{"compound": "a-SiO2 (1.4 free OH nm⁻²)", "system": "etch step (*O)3Si(OH) + HF(g) → (*O)2SiF(OH) + *OH (HF breaking the Si-O back bond), Si site with initial Si-O bond lengths of 1.62, 1.63, 1.65 and 1.66 Å, cleavage of the 1.66 Å bond, 1.45 nm² surface cell", "method": "HSE06-D3(BJ)//r²SCAN+rVV10 with a CCSD(T) cluster correction", "remark": "not checked against measurements; one patch of a glass that a learned potential made; one site of one small amorphous model; the surface is metastable, as it has a lower form", "adsorption energy E_ads before reaction (negative = exothermic) [eV]": -0.34, "ΔE_rxn from isolated reactants to product [eV]": -1.93}
{"compound": "fluorinated α-Al2O3(0001), with 5.1 terminal F and 5.1 bridging F per nm²", "system": "etch step *AlF2 + HF(g) → *AlF2-F + H (on 1 O) (HF splitting its H-F bond), simulation box with 1.37 nm² in-plane area", "method": "HSE06-D3(BJ)//r²SCAN+rVV10", "remark": "not checked against measurements", "adsorption energy E_ads before reaction (negative = exothermic) [eV]": -0.74}
{"compound": "Ti at the Σ11 (332)[1-10] symmetric tilt grain boundary of fcc Cu", "system": "Cu-site substitution, d = 1.1 Å from the GB plane, GB area per solute 1.20 nm²", "method": "DFT (r2SCAN)", "remark": "this method missed its lab check", "solute binding energy relative to a substitutional site in bulk Cu, negative if bound [eV]": -0.19}
{"compound": "amorphous InGaZnO4", "system": "O atom (bonded to 2 Ga and 2 Zn; 2.77 Å from the defect) at interstitial H (charge +1; as a hydroxyl; nearest metals Ga at 2.5 Å, Zn at 2.6 Å, Zn at 2.7 Å, In at 2.7 Å and Zn at 3.1 Å)", "method": "DFT (r2SCAN)", "remark": "such values missed their lab check; a learned potential made the glass", "¹⁷O QCC (C_Q) [MHz]": -2.11, "asymmetry parameter of the nuclear quadrupole interaction": 0.34}
{"compound": "O vacancy plus added H and F near the interface between amorphous Al2O3 and the amorphous InGaZnO4 beneath it", "system": "0.6 Å into the a-Al2O3 from interface 1", "method": "DFT (r2SCAN)", "remark": "one site in one model; shallow levels aren't counted", "stable charge state across the a-InGaZnO4 band gap [e]": 2}
{"compound": "pair of neutral K and Tc atoms in vacuum", "system": "in the lowest electronic state located", "method": "scalar-relativistic r²SCAN", "E(HOMO) at a distance of 2 Å [eV]": -3.38, "E(HOMO) at a distance of 2.2 Å [eV]": -3.22, "E(HOMO) at a distance of 2.4 Å [eV]": -3.21, "E(HOMO) at a distance of 2.6 Å [eV]": -3.06}
{"compound": "GaN", "system": "antisite Ga on the N sublattice (GaN), charge 0, spin 1, about C3v symmetry, nucleus: Ga with 3 N at 1.96 to 1.97 Å and 1 Ga at 2.22 Å, 2.22 Å from the atom with the most spin", "method": "DD-PBE0 on HSE06 geometries", "remark": "the isotropic part lacks core polarization", "A_iso(⁶⁹Ga) [MHz]": -74.2, "dipolar hyperfine coupling T(⁶⁹Ga) (A∥ = A_iso + 2T) [MHz]": -1.17}
{"compound": "RuO4 on an otherwise clean Ru(0001) surface", "system": "not dissociated, surface concentration 0.99E14 cm-2", "method": "r²SCAN+rVV10", "remark": "this method missed its lab check; partly dissociated, with a bond stretched by over 18%; at best metastable, as a reacted form is lower in r2SCAN+rVV10", "Ead (negative values indicate attraction to the surface) [eV]": -5.27}
{"compound": "ζ-Nb2O5", "system": "Ti interstitial defect (Ti_i)", "method": "hybrid DFT (HSE06)", "remark": "a lower state may be missing; this method missed its lab check on levels", "full width at half maximum of the emission band at 300 K for hole capture at charge +3 [eV]": 0.74}
{"compound": "RuAl(110) with 4.0 chlorine atoms per square nanometre on the terrace", "system": "etch step *AlCl + *Cl → AlCl2(g) (the Al is an adatom, and takes Cl from the terrace), periodic surface cell, 1.00 nm² in area", "method": "transition-state theory on rev-vdW-DF2//r²SCAN+rVV10", "remark": "not checked against measurements; its electronic state is in doubt; r2SCAN+rVV10's magnetism here may be an artefact; the products lie above the transition state", "log10 of the rate constant for crossing the barrier (in s⁻¹) at 25 °C": 7.9, "log10 of the rate constant for crossing the barrier (in s⁻¹) at 250 °C": 10.1, "log10 of the rate constant for crossing the barrier (in s⁻¹) at 600 °C": 11.3}
{"compound": "dmap adsorbed on Al-terminated θ-CuAl2(001) precovered with 2.7 dmap per nm²", "system": "1.83 nm² cell, dmap: 1-dimethylamino-2-propoxide", "method": "r²SCAN+rVV10//rev-vdW-DF2", "remark": "the same calculation in rev-vdW-DF2 missed its lab check on clean surfaces; the surface itself rearranges; the layer rearranges into a higher form than its reference, and a lower one may exist; the search may have missed a lower arrangement of the layer; the clean surface's cell may differ in width", "adsorption energy relative to that on the clean surface (positive = destabilized) [eV]": 2.17}
{"compound": "nitrided SiO2 on the polar faces of 4H-SiC", "system": "Si atom (bonded to 1 N at 1.76 Å and 3 C at 1.87 to 1.91 Å; 0.7 Å into the 4H-SiC from the interface at the Si face (0001) of 4H-SiC) in a stack", "method": "PBEsol ΔSCF on HSE06 geometries", "remark": "atoms' shifts narrowly missed their lab check; one small model of the interface; the frozen core made Si's shifts 12% too large in test molecules", "Si 2p chemical shift from the average binding energy in the bulk-like region of the 4H-SiC [eV]": 0.33, "initial-state Si 2p CLS relative to the 4H-SiC interior mean [eV]": 0.11, "final-state part of the Si 2p CLS (vs. 4H-SiC interior mean) [eV]": 0.22}
{"compound": "CoSi2(111) (bare, Si-Co-Si termination)", "system": "Cl atom (bonded to Si and Co of the surface) of reacted TiCl4 (split into Cl3Ti (on Co and Si) and Cl (on Co and Si)), 0.91 nm⁻² coverage", "method": "r²SCAN ΔSCF on r²SCAN+rVV10 geometries", "remark": "not checked against measurements; other products may be lower", "BE(Cl 2p3/2) + Φ(adsorbate-free surface) − BE(Cl 2p3/2, Cl bonded to Ti in TiCl4 gas) [eV]": -1.81, "initial-state contribution to the Cl 2p3/2 core-level shift relative to Cl bonded to Ti in gas-phase TiCl4, with the work function of the adsorbate-free surface added [eV]": 0.74, "screening term in ΔEB(Cl 2p3/2) relative to Ti-bound Cl in TiCl4(g), with the adsorbate-free work function φ added to the Fermi-referenced EB [eV]": -2.55}
{"compound": "transition state of the first step of aqueous silicon–nitrogen bond cleavage by HF in the silicon nitride model compound Si(OH)3–NH2", "system": "3 further explicit waters, etchant at 1 mol/L, associative path; at this point: Si-F forms", "method": "ωB97M-V/SMD//B3LYP-D4", "Si(central)–N(leaving) Wiberg index": 0.51, "net atomic charge of the silicon centre from intrinsic atomic orbitals [e]": 1.90, "partial charge on the leaving nitrogen from intrinsic atomic orbital analysis [e]": -0.78, "WBI(Si–F, forming)": 0.15}
{"compound": "the gas-phase dissociative electron attachment e⁻ + SbH2(SiH3) → SbH2⁻ + SiH3", "method": "PBE0-D3(BJ)//ωB97X-D3(BJ)", "remark": "not checked against measurements", "reaction threshold energy from thermochemistry at 0 K [eV]": 1.14}
{"compound": "buckled-dimer p(2×2) phase of the clean (100) face of silicon", "system": "reaction Si2H6 → SiH3* + SiH3*, 1.18 nm² of surface per supercell", "method": "rev-vdW-DF2//r²SCAN+rVV10", "remark": "r2SCAN+rVV10 missed its lab check on barriers; a lower path may exist; an approximate top, which may be no true saddle", "activation energy Ea referenced to the adsorbed state [eV]": 0.71, "apparent barrier (transition state vs. separated reactants) [eV]": 0.11}